First-principles data

Sn₂SeTe, isolated sheet / HSE12 / calculated min. direct gap 0.844 eV
ScInAl₂N₄ in Cmmm, at 6 GPa / r2SCAN50 / calculated Eg 6.46 eV
Fe₃Zn in R3̄m, no spin / optB86b-vdW (remark: doubtful: it includes the strain energy of another functional's geometry) / E − EFM (reference started ferromagnetic) -6.72 meV per Fe atom
Sc₄PtAg₃ in P4/mmm / AM05 / average DOS within approximately ±0.2 eV of the Fermi level 0.813 states/eV per atom
PbSn₂Se₃ in P3̄m1 / vdW-DF2 / mean atomic volume 32.6 Å³ per atom
Hf₅Al₂C₃ in R3̄m / MACE-MPA-0 (machine-learned potential) (remark: without LO-TO splitting) / top zone-centre optical mode 574 cm^-1
Ag2MnSeO6 in R3, on the lattice of Ag2MnTeO6 / PBE0-1/3 / threshold energy for strong absorption (10 per micrometer) 4.184 eV / R at 589 nm 15.06 % / index of refraction n for 589 nm light 2.268 / k (589 nm) 0.000 / index of refraction n for 193 nm light 2.096 / k (193 nm) 1.051
Sn₂Pb₂SSe₃ in P3m1, at 3 GPa / r²SCAN / dilatation ΔV/V -7.779 %